Calculated properties

- Pt$_2$AuAg [P2/m], +0.75% (001) biaxial strain: EAM (force field) volume per atom 16 Å^3/atom
- ordered W$_{0.5}$Mo$_{0.5}$S$_2$, 2D form, under an in-plane biaxial strain of +0.75%: TPSS electron affinity (EA) 4.1 eV